Crystal; Symmetry; System; Theory; Remark; Density of states within about 0.4 eV of the Fermi level [states/eV per atom]
Y2ZnGa3; P3m1, #156; V_Y^{×} defect (site 1 of 2), 24-atom simulation cell; PBEsol; doubtful: it relaxed to a cell whose proportions differ from the given one's by over 8%; 0.323
Fe2B3; P63/mmc, #194; -; AM05; -; 0.380
RuRh3; Pm-3m; -; LDA; -; 1.205
LaAuCu4; F-43m, #216; -; r²SCAN+SOC; -; 0.441